We ran r2SCAN meta-GGA on an In atom (bonded to 6 O at 2.03 to 2.44 Å) in In-Ga-Zn oxide (amorphous, 1:1:2 metal atomic ratio) (defect-free quenched configuration #5) (remark: such values missed their lab check, which had only other elements; a learned potential made the glass) and found that its C_Q(¹¹⁵In) is 319 MHz and its asymmetry parameter of the nuclear quadrupole interaction is 0.72.